Calculated properties

reaction Cu(acac)2* → Cu(CH3C(O)CHC(CH2)O)(acac)* + H* on Al/Cu-terminated θ-CuAl2(101), acac: acetylacetonate by optB88-vdW//rev-vdW-DF2 (remark: the same calculation in rev-vdW-DF2 missed its lab check; it probably has a faster way to split) => forward activation barrier from the adsorbed reactant 0.79 eV, TS energy vs. gas-phase reactant -3.95 eV